Simulation summary

[r2SCAN] Sc₄Ag₃Ga [#123]: mean Bader basin volume (Sc) = 12.1 Å³, mean Bader basin volume (Ag) = 27.4 Å³, mean Bader basin volume (Ga) = 26.2 Å³
[r2SCAN] LaRhSn [Pnma]: energy of formation = -0.93 eV/atom